Calculated properties

mBEEF gives orthorhombic Cu1 P1 in Cmcm, #63 a calculated bandgap energy of 0.0 eV.
WC predicts that tetragonal Al1 B3 N4 in P-4m2, #115 (+3% uniaxial strain along [110], other dimensions held) has a calculated Eg^dir of 3.164 eV.
PBEsol+DMFT gives orthorhombic N2 Ti1 W1 Zr2 in Amm2, #38 a max. long-lived d moment (PM state) of 0.076 μB, a largest unscreened (instantaneous) d-shell local moment of 1.494 μB and a quasiparticle mass enhancement 1/Z of 1.048.
PET-OMat-S+D3(BJ) (machine-learned potential) gives trigonal Bi2 K1 Li5 in P3m1, #156 a C44 of 7.93 GPa, a Voigt-Reuss-Hill Poisson ratio ν_VRH of 0.221, an aggregate compressional wave velocity VP of 3.021 km s⁻¹, a transverse sound velocity vt of the polycrystalline aggregate of 1.808 km s⁻¹ and a Debye temperature from elastic constants of 205.7 K.
r2SCAN predicts that Al2PSb in Pmc21 (+1.2% uniaxial strain along [001]) (remark: without LO-TO splitting) has a highest optical phonon frequency at Γ of 412 1/cm.
r2SCAN predicts that tetragonal Au2 Li1 S4 Sb1 in I-4, #82 (on the lattice of LiAg2SbS4) has an average nearest-neighbor distance of 2.439 Å and a ⟨dNN⟩ (Au site, 4-fold coordination) of 2.516 Å.
HSE12+SOC gives rhombohedral S2 Se2 Te1 Zn5 in R3m, #160 (-1.5% biaxial strain in the (10-10) plane) an atomic volume of 22 A^3/atom.
r2SCAN predicts that rhombohedral Mg1 Se1 Te1 Zn1 in R3m, #160 has a calculated Eg^dir of 2.167 eV.
r²SCAN-L gives cubic Cu1 In2 in Fm-3m, #225 an electronic density of states near the Fermi level (within about 0.2 eV) of 0.346 states/eV per atom and a ⟨vF⟩ of 12.62 10⁵ m/s.
PET-OMat-S (machine-learned potential) predicts that monoclinic Hg1 Se3 Zn2 in C2, #5 has a lowest zone-center optical phonon frequency (negative if imaginary) of 36.66 1/cm, an average lattice thermal conductivity at 300 K of 1.182 W/(m·K) and an orientation-averaged phonon thermal conductivity at 300 K for isotopically pure material of 1.188 W/(m·K).
PBEsol predicts that tetragonal Hf1 Zn2 Zr3 in P4mm, #99 has an incompressibility of 109 GPa.
r2SCAN gives tetragonal Ag2 Cu1 Mo2 in I4mm, #107 (+1.6% uniaxial strain along [001]) an atomic volume of 15 A^3/atom.
PBEsol predicts that tetragonal Cd3 Se4 Sn1 in I-42m, #121 (remark: without LO-TO splitting) has a highest optical phonon frequency at Γ of 176 1/cm.
PBEsol predicts that trigonal C3 Ta3 V1 W2 in P3m1, #156 has an electronic density of states near the Fermi level (within about 0.2 eV) of 0.409 states/eV per atom, a G_VRH of 154.5 GPa, a Young's modulus E in the Hill approximation of 391.8 GPa, a C11 of 509.6 GPa, a C12 of 154.6 GPa and a C13 of 171.9 GPa.
PBEsol predicts that orthorhombic Al1 B2 Ga1 P4 in Amm2, #38 (remark: doubtful) has an ε∞ (isotropic average) of 10.69, an average lattice thermal conductivity at 300 K of 62.95 W/(m·K), an orientation-averaged phonon thermal conductivity at 300 K for isotopically pure material of 66.51 W/(m·K) and a long-wavelength index of refraction (isotropic average) of 3.269.
r²SCAN0 gives orthorhombic Al1 As1 In1 Sb1 in Pmm2, #25 (-3.6% biaxial strain in the (100) plane) a calculated bandgap energy of 1.8 eV.
WC gives rhombohedral Al1 In3 Mg2 O8 in R-3m, #166 (remark: doubtful: it includes the strain energy of another functional's geometry) an E_f of -2.2 eV/atom.
GW (G0W0@HSE06) predicts that Ga3BP4 in P-4m2 (+2.25% biaxial strain in the (001) plane) has a calculated bandgap energy of 1.6 eV.
DD-r²SCANH predicts that monoclinic Ge1 Si1 in P21, #4 (-1% uniaxial strain along [100]) has a calculated bandgap energy of 1.3 eV. As measured, Si0.5Ge0.5 (alloy, amorphous) has an optical gap of 1.45 eV (film, hydrogenated a-Si,Ge:H, about 50 at.% Ge, glow discharge, Tauc plot).
HISS predicts that Si2CN4 in Aea2 (+2.4% uniaxial strain along [100]) has a lowest zone-center optical phonon frequency (negative if imaginary) of 113.7 1/cm.
HSE06 predicts that SnZnSe2 in Cm has a ⟨dNN⟩ (Sn site, 4-fold coordination) of 2.939 Å.
PBEsol gives CuAgB2S2Se2 in C2 (-1.6% biaxial strain in the (010) plane) a total energy per atom referenced to zero strain of 3.251 meV atom⁻¹ and a mean in-plane stress (negative in compression) of -2.074 GPa.
vdW-DF3-opt2 gives beta-Si3N4 (+1.12% shear strain between [0001] and [11-20]) a total energy per atom referenced to zero strain of 0.401 meV atom⁻¹ and a shearing stress (τ) of 1.085 GPa.
PBE0 predicts that rhombohedral P1 S3 Tl3 in R3m, #160 has a calculated Eg^dir of 2.387 eV.
HSEsol gives Sc3Zn2Cd in P4/mmm (on the lattice of Sc3Zn2In) a calculated bandgap energy of 0.0 eV.
TPSS gives trigonal Cd4 S3 Se1 in P3m1, #156 a calculated bandgap energy of 0.9 eV.
HSE06 predicts that trigonal Fe1 Nb2 in P-3m1, #164 has an incompressibility of 208 GPa.
AM05+U gives cubic F6 Mg1 Tl2 Zn1 in Fm-3m, #225 an atomic volume of 14 A^3/atom.
PBEsol predicts that TiPdAu in I4mm has an atomic volume of 16 A^3/atom.
r2SCAN predicts that RuAuZn2 in Fm-3m (on the lattice of RuCuZn2) has a bulk resistivity at room temperature of 4 uOhm cm.
MEAM (force field) gives tetragonal Co3 Fe2 Mn1 in P4/mmm, #123 (+2.4% biaxial strain in the (110) plane, other dimensions held) a lowest zone-center optical phonon frequency (negative if imaginary) of 129.2 1/cm.
PBEsol predicts that orthorhombic As2 Ga4 P1 Sb1 in Pmm2, #25 has a lowest zone-center optical phonon frequency (negative if imaginary) of 53.21 1/cm, an average lattice thermal conductivity at 300 K of 19.41 W/(m·K) and an orientation-averaged phonon thermal conductivity at 300 K for isotopically pure material of 19.78 W/(m·K).